DFT results

| crystal | space group | case | functional | remark | result |
|---|---|---|---|---|---|
| In3Ga2As4Sb | Cm | neutral Ga-on-In antisite (site 2 of 3), 30-atom cell | DFT (LDA) | doubtful: the k-points may have missed a band edge, or a crossing of bands | calculated HOMO-LUMO energy gap ΔEHL 0.062 eV |
| Sn2Si4C5Ge | P2 | neutral Si interstitial, 24-atom cell | DFT (PBEsol) | - | calculated HOMO-LUMO energy gap ΔEHL 0.000 eV |
| fergusonite YNbO4 | C2/c | Ag substituting for Nb, 1 in 4 | DD-PBE0 | - | calculated HOMO-LUMO energy gap ΔEHL 2.752 eV |
| trigonal InAlAsSb | P3m1 | neutral Al_Sb, 36 atoms/cell | revTPSS | - | calculated HOMO-LUMO energy gap ΔEHL 0.000 eV |
| In6GaP3As4 | R3m | - | vdW-DF3-opt2 | - | calculated HOMO-LUMO energy gap ΔEHL 0.000 eV |
| Hg3ZnTe4 | I-42m | - | WC | - | calculated HOMO-LUMO energy gap ΔEHL 0.000 eV |
| monoclinic YClBr2 | C2/m | Te_Br, 1 out of 16 | RS-DDH | - | calculated HOMO-LUMO energy gap ΔEHL 3.143 eV; net spin magnetic moment per cell 1 μ_B; maximum spin magnetic moment on a single atom 0.638 μ_B |
| B3 zinc oxide | - | As_O, 1 out of 16 | hybrid DFT (HSE06) | - | calculated HOMO-LUMO energy gap ΔEHL 0.000 eV; net spin magnetic moment per cell 1 μ_B; maximum spin magnetic moment on a single atom 0.297 μ_B |
| tetragonal Cu2CdSnTe4 (copper cadmium tin telluride) | I-42m | Pt_Cd, 1 out of 4 | hybrid DFT (HSE06) | - | calculated HOMO-LUMO energy gap ΔEHL 0.000 eV |
| trigonal WSnS4 (tungsten tin sulfide) | P-3m1 | neutral S_W, 48 atoms/cell | DFT (PBEsol) | - | calculated HOMO-LUMO energy gap ΔEHL 0.000 eV |
| FrAsSe3 | P21 | neutral Fr vacancy, 30-atom cell | DD-RSH-CAM | - | calculated HOMO-LUMO energy gap ΔEHL 0.000 eV |
| rhombohedral ordered GaP0.625Sb0.375 | R3 | neutral V_Ga (next to 2 P and 2 Sb), 32 atoms/cell | DFT (r2SCAN) | - | calculated HOMO-LUMO energy gap ΔEHL 0.000 eV |
| Pb4S3Se | Cmmm | Sn substituting for Pb (next to 5 S and 1 Se), 1 in 16 | DFT (PBEsol) | - | calculated HOMO-LUMO energy gap ΔEHL 0.024 eV |
| trigonal Cd2SnS2Se | P3m1 | As_Se, 1 out of 4 | DFT (PBEsol) | - | calculated HOMO-LUMO energy gap ΔEHL 0.000 eV |
| monoclinic CuBi3O6 (copper bismuth oxide) | P2/m | neutral Li_i, 40 atoms/cell | hybrid DFT (HSE06) | - | calculated HOMO-LUMO energy gap ΔEHL 0.000 eV |
| InGa7AsSb7 | R3m | neutral Sb vacancy (site 1 of 7), 48-atom cell | DFT (PBEsol) | - | calculated HOMO-LUMO energy gap ΔEHL 0.000 eV |
| rhombohedral CaCr2HfO6 (calcium chromium hafnium oxide) | R3 | neutral V_Cr (site 2 of 2), 40 atoms/cell | hybrid DFT (HSE06) | - | calculated HOMO-LUMO energy gap ΔEHL 2.651 eV; net spin magnetic moment per cell 0.000 μ_B; maximum spin magnetic moment on a single atom 2.558 μ_B |
| triclinic In5Ga3Se7S | P1 | Cd_Ga (site 2 of 3), 1 out of 6 | rVV10 | doubtful: the moment doesn't fit the electron count, so bands are partly filled on this k-mesh | calculated HOMO-LUMO energy gap ΔEHL 0.000 eV |
| triclinic Cs2Bi2O5 (cesium bismuth oxide) | P1 | N_O (site 5 of 5), x_N = 20% | hybrid DFT (HSE06) | - | calculated HOMO-LUMO energy gap ΔEHL 0.000 eV |
| monoclinic ZrPt4S5Se5 | Cm | Bi_Se (site 2 of 5), x_Bi = 20% | rev-vdW-DF2 | - | calculated HOMO-LUMO energy gap ΔEHL 0.000 eV |
| Zr2TiPdNi3As4 | Pm | - | hybrid DFT (HSE06) | - | calculated HOMO-LUMO energy gap ΔEHL 0.000 eV |
| triclinic In7GaSe4S4 | P1 | Sb_Se (site 1 of 4), 1 out of 8 | mTASK | - | calculated HOMO-LUMO energy gap ΔEHL 0.000 eV |
| orthorhombic LaAsS | Pnma | Te_S, 1 out of 8 | hybrid DFT (HSE06) | - | calculated HOMO-LUMO energy gap ΔEHL 0.065 eV |
| trigonal BiSb2Te3 | P-3m1 | - | r2SCAN+rVV10 | - | calculated HOMO-LUMO energy gap ΔEHL 0.019 eV |
| dittmarite-type KH2CoPO5 | - | neutral P_Co, 40 atoms/cell | GW (G0W0@r2SCAN) | - | calculated HOMO-LUMO energy gap ΔEHL 1.526 eV |
| YCd2BiO6 | R3 | - | hybrid DFT (HSE06) | - | calculated HOMO-LUMO energy gap ΔEHL 2.580 eV |
| tetragonal MgVO2 (magnesium vanadium oxide) | I41/amd | Sr_Mg, 1 out of 8 | BLYP | - | calculated HOMO-LUMO energy gap ΔEHL 0.076 eV |
| trigonal Cd7ZnS5Se3 | P3m1 | I_Se (site 1 of 3), 1 out of 9 | DFT (LDA) | - | calculated HOMO-LUMO energy gap ΔEHL 0.000 eV |
| monoclinic Sb6Se4Te5 | C2/m | Cl_Se (3-fold site), 1 out of 12 | r2SCAN+D3(BJ) | - | calculated HOMO-LUMO energy gap ΔEHL 0.000 eV |
| tetragonal ordered In0.75Ga0.25As | P-4m2 | neutral As_i, 32 atoms/cell | hybrid DFT (HSE06) | - | calculated HOMO-LUMO energy gap ΔEHL 0.000 eV; maximum spin magnetic moment on a single atom 0.196 μ_B |
| triclinic ordered Sn0.3125Ge0.3125Si0.375 | P1 | neutral V_Sn (site 3 of 5), 32 atoms/cell | rev-vdW-DF2 | - | calculated HOMO-LUMO energy gap ΔEHL 0.000 eV |
| Si15Cl | Cm | far pair | DFT (LDA) | - | calculated HOMO-LUMO energy gap ΔEHL 0.159 eV |